When substitutional Cl on the Se site (ClSe) in Pb$_5$S$_5$SeSn (P3m1, no. 156) (sublattice concentration 1/4) is calculated with r2SCAN (remark: doubtful), the substitution energy is -0.36 eV.